DFT results

[harmonic transition-state theory on r²SCAN+rVV10//rev-vdW-DF2] elementary step HCOOH* → CHOH* + O* on PF3-covered Ir(111) with 2.9 preadsorbed PF3 per nm², in-plane cell area 1.03 nm² (remark: the same calculation in rev-vdW-DF2 missed its lab check on clean surfaces' barriers): log10(kf/s⁻¹) at 200 °C = 1.7, log10(kf/s⁻¹) at 300 °C = 3.5, log10(kf/s⁻¹) at 400 °C = 4.8, log₁₀(k_−1/s⁻¹), reverse step, per site with θ = 1 for each reacting adsorbate, T = 300 °C = 5.3